Computed values

We ran r²SCAN+rVV10 on a surface Ni atom (bonded to 4 Si, and to O of the adsorbate; 0.1 Å above the adsorbate-free surface's top heavy atom) beside intact adsorbed RuO4 on clean (010) face of orthorhombic NiSi (Pnma, shortest axis b) (surface coverage 0.89 nm⁻²) (remark: the thin slab distorts; the surface is metastable, as it has a lower form; partly dissociated, with a bond stretched by over 18%; at best metastable, as a reacted form is lower) and found that its shortest Ni–Si bond is 2.23 Å, its maximum Ni–Si bond length is 2.38 Å and its r(Ni_surf–O_ads) is 1.84 Å.